1. 2H-AlN, (Sc(Al)–N(i)) defect complex, defect charge 0, Cs point symmetry: HSE06 at r²SCAN's lattice length of the defect's N-N bond 1.339 Å